DFT results

compound	symmetry	system	method	remark	result
orthorhombic SnW2MoS8	#25	indium on the tungsten site (site 1 of 2), substituted fraction x = 1/4	rVV10	-	substitution energy E_sub 3.36 eV
monoclinic Co2Pd3Ni3	#8	neutral nickel on the palladium site (next to 4 Co, 5 Ni and 3 Pd), 24-atom cell, chemical potentials of the pure elements	GGA-PBEsol	-	defect formation enthalpy ΔHf -0.02 eV
rhombohedral Pd6AuIn8	#148	(10-11) surface plane, d_slab = 12.5 Å	r²SCAN	-	work function 4.36 eV
rhombohedral MgHfO3	#148	neutral vacant magnesium site, supercell size: 70 atoms	DD-r²SCANH	doubtful: the run may have ended in a false, metastable or unconverged electronic or spin state	computed max. energy gap near EF 4.431 eV; computed highest occupied to lowest unoccupied eigenvalue gap 3.093 eV; largest local magnetic moment (spin contribution) 0.475 Bohr magnetons
Ga4Al3As6Sb	R3m	-	GGA-PBEsol	doubtful: it relaxed to a cell whose proportions differ from the given one's by over 8%	computed highest occupied to lowest unoccupied eigenvalue gap 0.000 eV
orthorhombic Fe2CoNiGe8	#71	-	optB88-vdW	doubtful: it includes the strain energy of another functional's geometry	formation energy from the elements -0.06 eV atom⁻¹
monoclinic NbPt2Pd6	#12	(001) surface plane, d_slab = 17.7 Å	HISS	-	work function 5.00 eV
V5Al	Cmmm	(100) surface, 8.6 Å film	r²SCAN	-	work function 5.01 eV
IrCo7Ni2	C2/m	(100) surface, 18.7 Å film	GGA-PBEsol	-	average nearest-neighbor distance 2.418 Å; film thickness t from the outermost nuclear positions 17.31 Å; minimum atomic pair distance r_min 2.369 Å
Ga2Al3N5	R3m	-	r²SCAN	-	a 3.126 Å; cell length c 38.30 Å
TiAg4	I4/m	(100) surface, 12.8 Å film	vdW-DF-cx	-	work function 4.20 eV
Al4N2PAs	P3m1	(11-20) surface, 8.8 Å film	r²SCAN	-	average nearest-neighbor distance 2.028 Å; film thickness t from the outermost nuclear positions 8.585 Å; minimum atomic pair distance r_min 1.763 Å